DFT results

When MgSc3Pd2 in P4/mmm, #123 is calculated with PET-MAD-S 1.6 (machine-learned potential), the elastic constant C44 is 41.17 GPa, the Poisson's ratio (Hill average) is 0.315, the longitudinal speed of sound in a polycrystal is 4.434 km/s, the transverse speed of sound in a polycrystal is 2.304 km/s and the elastic Debye temperature is 284.6 K.
We ran PET-OMAD-S (machine-learned potential) on Ga2Al3N5 in R3m, #160 and found that its elastic constant C44 is 93.23 GPa, its Poisson's ratio (Hill average) is 0.260, its Vickers hardness (empirical estimate) is 16.33 GPa, its longitudinal speed of sound in a polycrystal is 8.663 km/s, its transverse speed of sound in a polycrystal is 4.932 km/s and its elastic Debye temperature is 737.3 K.
We ran EAM (force field) on ZrTiPt in P4/nmm, #129 and found that its elastic constant C44 is 62.70 GPa, its Poisson's ratio (Hill average) is 0.403, its longitudinal speed of sound in a polycrystal is 4.192 km/s, its transverse speed of sound in a polycrystal is 1.693 km/s and its elastic Debye temperature is 214.5 K.
We ran rVV10 on In4Te2SeS in R3m, #160 and found that its elastic constant C44 is 10.65 GPa and its Poisson's ratio (Hill average) is 0.292.
We ran DFT-LDA on TaWTiRu in F-43m, #216 and found that its elastic constant C44 is 75.59 GPa, its Poisson's ratio (Hill average) is 0.346, its longitudinal speed of sound in a polycrystal is 5.151 km/s, its transverse speed of sound in a polycrystal is 2.499 km/s and its elastic Debye temperature is 339.7 K.
When Mg2ZrRh4Ge in P4/mmm is calculated with SevenNet-0 (machine-learned potential), the elastic constant C44 is 49.56 GPa, the Poisson's ratio (Hill average) is 0.380, the longitudinal speed of sound in a polycrystal is 5.076 km/s, the transverse speed of sound in a polycrystal is 2.235 km/s and the elastic Debye temperature is 301.1 K.
When RuPt2Zn in P4/mmm is calculated with PET-MAD-S 1.6 (machine-learned potential), the elastic constant C44 is 96.13 GPa and the Poisson's ratio (Hill average) is 0.338.
We ran MACE-MPA-0 (machine-learned potential) on YLuAgO2 in I4mm and found that its elastic constant C44 is 19.09 GPa, its Poisson's ratio (Hill average) is 0.285, its longitudinal speed of sound in a polycrystal is 3.823 km/s, its transverse speed of sound in a polycrystal is 2.095 km/s and its elastic Debye temperature is 265.1 K.
When Au4Ag in I4/mmm is calculated with PET-OMat-S (machine-learned potential), the elastic constant C44 is 16.64 GPa, the Poisson's ratio (Hill average) is 0.451, the longitudinal speed of sound in a polycrystal is 2.894 km/s, the transverse speed of sound in a polycrystal is 0.863 km/s and the elastic Debye temperature is 111.9 K.
We ran DFT (PBEsol) on Sn5S4Se in R-3m, #166 and found that its elastic constant C44 is 51.79 GPa, its Poisson's ratio (Hill average) is 0.279, its longitudinal speed of sound in a polycrystal is 4.287 km/s, its transverse speed of sound in a polycrystal is 2.374 km/s and its elastic Debye temperature is 272.4 K.
When Al3P2N in I-4m2 is calculated with PET-OMat-S (machine-learned potential), the elastic constant C44 is 71.60 GPa, the Poisson's ratio (Hill average) is 0.261, the Vickers hardness (empirical estimate) is 9.072 GPa, the longitudinal speed of sound in a polycrystal is 8.466 km/s, the transverse speed of sound in a polycrystal is 4.817 km/s and the elastic Debye temperature is 622.8 K.
When Mg4RhCu in I422, #97 is calculated with PET-OMat-S (machine-learned potential), the elastic constant C44 is 29.23 GPa, the Poisson's ratio (Hill average) is 0.308, the longitudinal speed of sound in a polycrystal is 4.934 km/s, the transverse speed of sound in a polycrystal is 2.598 km/s and the elastic Debye temperature is 328.4 K.
We ran PET-OMAD-S (machine-learned potential) on SrCaAu2P2 in P-3m1, #164 and found that its elastic constant C44 is 33.32 GPa, its Poisson's ratio (Hill average) is 0.262, its longitudinal speed of sound in a polycrystal is 4.040 km/s, its transverse speed of sound in a polycrystal is 2.295 km/s and its elastic Debye temperature is 274.0 K.
When Cd5SSe4 in R3m, #160 is calculated with Stillinger-Weber (force field), the elastic constant C44 is 30.58 GPa, the Poisson's ratio (Hill average) is 0.250, the longitudinal speed of sound in a polycrystal is 4.213 km/s, the transverse speed of sound in a polycrystal is 2.432 km/s and the elastic Debye temperature is 267.7 K.
We ran SevenNet-0 (machine-learned potential) on CaTi2Au3 in P4/mmm, #123 and found that its elastic constant C44 is 11.91 GPa and its Poisson's ratio (Hill average) is 0.431.
When Mg2LaAg in F-43m is calculated with DFT (PBEsol), the elastic constant C44 is 26.68 GPa, the Poisson's ratio (Hill average) is 0.317, the longitudinal speed of sound in a polycrystal is 3.910 km/s, the transverse speed of sound in a polycrystal is 2.022 km/s and the elastic Debye temperature is 234.9 K.